PET-OMat-S (machine-learned potential) gives the (110) surface of Y5Pd4Ga (P4/mmm) (7.4 Å film) a surface energy γ of 0.92 J/m^2.

HSE06 predicts that the (11-20) surface of ZrMo2SiC4 (P3m1) (8.5 Å film) (remark: doubtful: it includes the strain energy of another functional's geometry) has a surface energy γ of 2.07 J/m^2.

PET-OMat-S (machine-learned potential) predicts that a (101)-oriented surface of SrYSe2F (P4/nmm) (7.8 Å thick film) has a surface energy γ of 0.50 J/m^2.

EAM (force field) predicts that a (010)-oriented surface of Zr4Co (Ibam) (12.6 Å thick film) has a surface energy γ of 1.38 J/m^2.

PET-OMAD-S (machine-learned potential) predicts that the (110) surface of TiTa2Nb2 (C2/m) (4.3 Å film) has a surface energy γ of 2.41 J/m^2.

PBEsol gives a (010)-oriented surface of MoRuAl4 (Cmmm) (12.7 Å thick film) a surface energy γ of 1.16 J/m^2.

r2SCAN gives a (100)-oriented surface of Rh3Ga (I4/mmm) (7.7 Å thick film) a surface energy γ of 2.22 J/m^2.

r2SCAN+SOC gives a (001)-oriented surface of Ti2Pt3 (Cmcm) (9.2 Å thick film) (remark: doubtful: it includes the strain energy of another functional's geometry) a surface energy γ of 1.67 J/m^2.

LDA predicts that a (101)-oriented surface of ordered Mg0.8Zn0.2In (P4/mmm) (9.4 Å thick film) (remark: doubtful: it includes the strain energy of another functional's geometry) has a surface energy γ of 0.76 J/m^2.

HSE12s predicts that the (10-10) surface of Hf3PtAl3Ge2 (P-62m) (11.7 Å film) (remark: doubtful: it includes the strain energy of another functional's geometry) has a surface energy γ of 1.34 J/m^2.

LDA gives a (11-20)-oriented surface of SrAg2Zn (R3m) (9.1 Å thick film) a surface energy γ of 1.12 J/m^2.

HSE06 gives a (010)-oriented surface of AuZn5 (P21/m) (12.0 Å thick film) (remark: doubtful: it includes the strain energy of another functional's geometry) a surface energy γ of 0.95 J/m^2.

vdW-DF-cx predicts that a (110)-oriented surface of CaMgLa2 (P4mm) (13.0 Å thick film) (remark: doubtful: it includes the strain energy of another functional's geometry) has a surface energy γ of 0.81 J/m^2.

PBEsol predicts that a (10-10)-oriented surface of Sr2Ag6In (P-3m1) (15.9 Å thick film) has a surface energy γ of 0.72 J/m^2.

r2SCAN gives a (010)-oriented surface of CsPdTe (C2/m) (4.6 Å thick film) a surface energy γ of 0.54 J/m^2.

PET-OMat-S (machine-learned potential) predicts that a (11-20)-oriented surface of Ti2GeN (R-3m) (7.5 Å thick film) has a surface energy γ of 1.76 J/m^2.